First-principles data

zinc-blende Si0.5Ge0.5, vanadium interstitial, an ordered alloy, charge +2, spin 3/2, about Td symmetry, nucleus: V with 4 Si at 2.51 Å and 6 Ge at 2.81 to 2.82 Å, part of the defect and with the most spin by PBEsol on HSE06 geometries (remark: not checked against measurements) → vanadium-51 quadrupolar coupling C_Q 0.00 MHz
monoclinic gallium oxide, vanadium substituting for Ga, charge +1, spin 1/2, on the Ga site with 6 O at a mean 2.00 Å, about Cs symmetry, nucleus: V with 6 O at 1.87 to 2.07 Å, part of the defect and with the most spin by PBEsol on HSE06 geometries (remark: not checked against measurements) → vanadium-51 quadrupolar coupling C_Q -6.20 MHz
4H-silicon carbide (P63mc), complex of As substituting for Si and vanadium substituting for Si, 4H polytype, charge +1, spin 1/2, on the hexagonal site of Si and the quasi-cubic site of Si, about Cs symmetry, nucleus: V with 4 C at 1.94 to 2.02 Å, part of the defect and with the most spin by PBEsol on HSE06 geometries (remark: not checked against measurements) → vanadium-51 quadrupolar coupling C_Q 6.05 MHz